DFT results

a-InGaZnO4 model prepared by cooling at 3 K/ps, O atom (bonded to 2 In, 1 Ga and 1 Zn; 2.77 Å from the defect) at interstitial H (charge -1; as H on metal; nearest metals In at 1.7 Å, Zn at 2.5 Å, Ga at 2.7 Å, Ga at 2.7 Å and Ga at 3.6 Å); LAK on r2SCAN geometries (remark: such values missed their lab check; a learned potential made the glass; usually not the lowest form at this charge; includes a lasting rearrangement of the glass); ¹⁷O quadrupolar coupling constant C_Q 1.04 MHz